Simulation summary

## Ti(CH3)Cl3 adsorbed on Si-terminated C54-TiSi2(111) precovered with 3.7 N(CH3)2 per nm², 1.36 nm² cell
r²SCAN+rVV10//rev-vdW-DF2 results
remark: the same calculation in rev-vdW-DF2 missed its lab check on clean surfaces; an adsorbed state may be short-lived; it binds differently on the clean surface
E<sub>ads</sub> − E<sub>ads</sub>(clean surface), positive if weaker: 0.49 eV

## atomic Cl adsorbed on Co/Si-terminated CoSi(100) precovered with 1.9 (Cp) per nm², slab area 1.56 × 10⁻¹⁴ cm² per cell
r²SCAN+rVV10//rev-vdW-DF2 results
remark: the same calculation in rev-vdW-DF2 missed its lab check on clean surfaces; the slab's lower magnetic state isn't used; the clean surface's cell may differ in width
E<sub>ads</sub> − E<sub>ads</sub>(clean surface), positive if weaker: -0.05 eV

## SiCl<sub>4</sub> on Ni/Si-terminated NiSi(111) + 1.9 dmap/nm² precoverage, 1.54 nm² cell, dmap: 1-dimethylamino-2-propoxide
r²SCAN+rVV10//rev-vdW-DF2 results
remark: the same calculation in rev-vdW-DF2 missed its lab check on clean surfaces; the layer has a lower arrangement that the search missed; the clean surface's cell may differ in width
E<sub>ads</sub> − E<sub>ads</sub>(clean surface), positive if weaker: -0.03 eV

## TiF4 adsorbed on Al-terminated Al3Ti(110) precovered with 17.1 H per nm², 1.4 nm² cell
rev-vdW-DF2 results
remark: this method missed its lab check on clean surfaces; the search may have missed a lower arrangement of the layer; it binds differently on the clean surface
E<sub>ads</sub> − E<sub>ads</sub>(clean surface), positive if weaker: 1.34 eV

## CH<sub>3</sub>CH<sub>2</sub>OH(ad) on a Rh(111) slab preloaded with 1.9 C5H4Et groups per nm², slab area 1.57 × 10⁻¹⁴ cm² per cell
rev-vdW-DF2 results
remark: this method missed its lab check on clean surfaces; the clean surface's cell may differ in width; it binds differently on the clean surface
E<sub>ads</sub> − E<sub>ads</sub>(clean surface), positive if weaker: 0.20 eV

## Co(acac)2 adsorbed on Al/Co-terminated CoAl(110) precovered with 4.4 C2H5 per nm², 1.6 nm² cell, acac: acetylacetonate
rev-vdW-DF2 results
remark: this method missed its lab check on clean surfaces; the program warned about an electronic state; it binds differently on the clean surface
E<sub>ads</sub> − E<sub>ads</sub>(clean surface), positive if weaker: 2.31 eV

## atomic I adsorbed on Si-terminated CoSi2(111) precovered with 0.7 iPr-dad per nm², 1.49 nm² cell, iPr-dad: 1,4-diisopropyl-1,4-diazabutadiene
optB88-vdW//rev-vdW-DF2 results
remark: the same calculation in rev-vdW-DF2 missed its lab check on clean surfaces; the clean surface's cell may differ in width
E<sub>ads</sub> − E<sub>ads</sub>(clean surface), positive if weaker: -0.09 eV

## Ni(CH2CHCH2)Cp adsorbed on Ni-terminated δ-Ni2Si(100) (axes b < a < c) precovered with 13.4 Si per nm², slab area 1.05 × 10⁻¹⁴ cm² per cell
r²SCAN+rVV10//rev-vdW-DF2 results
remark: the same calculation in rev-vdW-DF2 missed its lab check on clean surfaces; it binds differently on the clean surface
E<sub>ads</sub> − E<sub>ads</sub>(clean surface), positive if weaker: 0.97 eV